1. C26H20B2Cl2N4O4 (space group P-1): r2SCAN+rVV10 d_NN(H–O) 0.98 angstrom, d_NN(C–H) 1.08 angstrom, d_NN(C–N) 1.33 angstrom, d_NN(B–O) 1.36 angstrom, nearest-neighbour C–C distance 1.36 angstrom, d_NN(C–Cl) 1.75 angstrom
2. Y2Fe3Al (space group P63/mmc): r²SCAN Bader volume averaged over Y sites 15.8 Å3, Bader volume averaged over Fe sites 19.0 Å3, Bader volume averaged over Al sites 16.9 Å3
3. SrCaRh (space group Cmce): r²SCAN nearest-neighbour Rh–Rh distance 2.64 angstrom, d_NN(Ca–Rh) 2.90 angstrom, d_NN(Sr–Rh) 3.01 angstrom
4. Yb2Co17 (space group P63/mmc): r²SCAN average net Bader charge per Yb atom 1.43 e, average net Bader charge per Co atom -0.17 e